First-principles data

According to PBEsol, Na2NbS4V [P-6m2] has a bulk modulus K of 82 GPa.

According to HSE06, BaHfO6ScSr [F-43m] has a bulk modulus K of 147 GPa.

According to PBEsol, Ta5WMo4 [P4/mmm] has a bulk modulus K of 249 GPa.

At the PBEsol level, SiO2 [P21] shows a bulk modulus K of 18 GPa. As measured, SiO2 (amorphous) has a bulk modulus of 36.9 GPa.

According to SevenNet-l3i5 (machine-learned potential), GeMnSc [P4/nmm] has a bulk modulus K of 93 GPa.

According to SevenNet-0 (machine-learned potential), CuMg4Pd7Zr4 [Cm] has a bulk modulus K of 116 GPa.

According to r2SCAN, Ti4VN4 [I4/m] has a bulk modulus K of 252 GPa.

According to PBEsol, AsGaInSb [P4/mmm] has a bulk modulus K of 66 GPa.

At the r2SCAN level, Ba2CaSb2 [P-3m1] shows a bulk modulus K of 29 GPa.

According to PET-OMat-S (machine-learned potential), Al2Ga3P4Sb [Cm] has a bulk modulus K of 69 GPa.

According to PET-OMat-S (machine-learned potential), Pb2GeBeTe4 [Cmmm] has a bulk modulus K of 32 GPa.

According to PBEsol, Cu2LuO2ScSe2 [P4mm] has a bulk modulus K of 98 GPa.